Computed values

baddeleyite-type hafnium oxide, complex of C substituting for O and Sn substituting for Hf, O site with 3 Hf ligands, mean bond length 2.08 Å, net spin moment 1 μB when the charge is +1 and 2 μB when it is 0; r2SCAN (remark: one charge is never the lowest (negative U); the spin is unsure; such values missed their lab check); Franck–Condon energy EFC in final charge state +1, from the ground-state geometry of initial charge state 0 2.14 eV
amorphous In-Zn-O with In:Zn = 1:5, In atom (bonded to 6 O at 2.13 to 2.33 Å), defect-free, melt-quenched sample 6; r2SCAN (remark: such values missed their lab check, which had only other elements; a learned potential made the glass); nuclear quadrupole interaction constant C_Q(¹¹⁵In) -165 MHz; asymmetry parameter η of the electric field gradient tensor 0.17
NiAl (nickel monoaluminide) (No. 221), randomly distributed C interstitials, 11.8 per 100 host sites, initial site from a DFT search; PBEsol (remark: the interstitials may not be on their most stable site; many interstitials left their starting site; many defects may have changed form on relaxing; a cell changed shape, which a film might not allow; not fully relaxed); energy shift per interstitial if initialised instead on the learned-potential site 0.02 eV
hexagonal La2O3(0001) hydroxylated to 10.0 OH groups/nm², C atom (bonded to N and 2 C) of intact adsorbed aniline, coverage = 0.83/nm2; r2SCAN on r2SCAN+rVV10 geometries (remark: one of several forms of this termination; the surface is metastable, as it has a lower form; a bond of the surface opens; a little less sure, as it converged slowly); Bader atomic charge q(C) in the core-hole final state, hole charge counted -0.81 e; Bader electrons gained by the adsorbate upon core-hole creation (overestimates the charge transfer) 0.13
Zr_Ni defect at a site 5.2 Å under the (100) surface of ferromagnetically ordered Ni; rev-vdW-DF2; height of the zirconium atom over the uppermost atoms of the pristine surface -5.11 Å; deviation of the zirconium atom from the regular lattice position 0.09 Å; d_min(Zr–Ni) 2.51 Å; QTAIM charge of Zr 1.39 e; change in the slab's total magnetization -3.8 μB; maximum displacement of the host atoms 0.18 Å
(0001) surface of AlN, three quarters of its topmost aluminum atoms capped by NH2 and the remainder by NH3, following adsorption of 2.0 HF per square nanometer, lateral cell area of 1.00 nm²; r2SCAN+rVV10 (remark: the polar slab has an unscreened field); average Bader charge, before surface modification, on surface N atoms that receive 1 added H -1.53 e; mean Bader charge of surface N bonded to 1 added H, after modification -1.38 e
β-Si3N4 (0001) surface without adsorbates, C atom (bonded to 3 H and C; 4.3 Å above the adsorbate-free surface's top heavy atom; one of 2 alike) of intact adsorbed SiH3(NiPr2), coverage = 0.67/nm2; r2SCAN+rVV10 (remark: the surface is metastable, as it has a lower form; at best metastable, as a reacted form is lower); bonded C–H distance 1.09 Å; d_C-C 1.53 Å
thermal ALD of W on W(110) from WOF4, then Si2H6, doses: 10 Pa for 2 s then 100 Pa for 10 s, with 5 s purges; a mean-field microkinetic model on optB88-vdW//rev-vdW-DF2 (worse than guessing on published processes) (remark: this model missed its lab check; some by-products' volatility is assumed; saturation is unsure, as dense layers rebuild the surface); ALD window upper limit (scan range 50–400 °C) 400 °C